Formula & Case & Functional & Remark & High-frequency dielectric constant perpendicular to the c axis & ε∞ (E ∥ c) \\
\hline
wurtzite AlN alloyed with Zn and Ta at 4.17% and 2.08% of the cation sites, respectively & 0 GPa, Al₄₅Zn₂TaN₄₈ quasirandom supercell, single configuration & HSE06 hybrid DFT & the same calculation in r2SCAN+rVV10 missed its lab check & 4.26 & 4.47 \\
wurtzite AlN alloyed with Mg and Ti at 8.33% and 8.33% of the cation sites, respectively & (0001) film, +1% biaxial strain, one Al₄₀Mg₄Ti₄N₄₈ SQS & DFT-LDA & the same calculation in r2SCAN+rVV10 missed its lab check & 4.94 & 5.31 \\
Be-substituted wurtzite AlN, 6.25% on cation sites, with 2.08% of N sites vacant to compensate & 0 GPa, Al₄₅Be₃N₄₇ quasirandom supercell, single configuration & DFT (PBEsol) & the same calculation in r2SCAN+rVV10 missed its lab check & 4.60 & 4.86 \\
wurtzite GaN doped with 25% Sc on the cation sites, with the dopants aligned in continuous columns along the c axis & variable-cell relaxation to zero stress, Ga₃₆Sc₁₂N₄₈ supercell & HSE06 hybrid DFT & the same calculation in r2SCAN+rVV10 missed its lab check & 5.32 & 5.40 \\
wurtzite-structure AlN with 8.33% of its cation sites occupied by B & (0001) film, -2% biaxial strain, one Al₄₄B₄N₄₈ SQS & DFT-LDA & the same calculation in r2SCAN+rVV10 missed its lab check & 4.48 & 4.75 \\
wurtzite Al0.67Sc0.33N with Mg on 4.17% of the cation sites and Hf on 4.17% of the cation sites & stress-free, one quasi-random Al28Sc16Hf2Mg2N48 cell & DFT-LDA & the same calculation in r2SCAN+rVV10 missed its lab check & 5.50 & 5.86 \\